According to HISS, oxygen vacancy with incorporated fluorine near the interface between amorphous Al2O3 and the amorphous InGaZnO4 beneath it (5.1 Å deep in a-Al2O3, measured from interface 1) (remark: one site in one model; shallow levels aren't counted) has a stable charge across the gap of amorphous InGaZnO4 of 1 e.